tetragonal Rh2Cr [I41/amd], (001)-oriented surface, 11.3 Å film by PBEsol → work function φ 4.97 eV
Heusler GaMnCo2, Bi incorporated on the Co sublattice (Bi_Co), 1 in 16 by r2SCAN → substitutional energy 2.58 eV
rhombohedral NiSrH6 [R-3m], (11-20)-oriented surface, 11.6 Å film by LDA → ionization potential 5.66 eV
hexagonal RuSc6Te2 [P-62m] by MS-B86bl → average DOS within approximately ±0.4 eV of the Fermi level 0.945 states/eV per atom